Calculated properties

Compound	Case	Theory	Remark	Core-level C 1s binding-energy shift (relative to C bonded to 3 H and N in gaseous Zr(NEtMe)4, a mean over 4 such atoms) [eV]
β-Si3N4(0001) with 6.0 NH2 and 6.0 NH per nm²	C atom (in a molecule with no bond to the surface; bonded to 3 H and N; one of 4 alike) of intact adsorbed Zr(NEtMe)4, coverage 0.67 per nm²	PBEsol ΔSCF on r2SCAN+rVV10 geometries	not checked against measurements	-1.15